GFN1-xTB (tight binding) predicts that GeCSi6 in Cm, #8 (remark: doubtful: the cell and its end members may not have kept one structure) has an energy of mixing from GeSi3 and CSi3 in the C2/m structure of -84.61 meV/atom.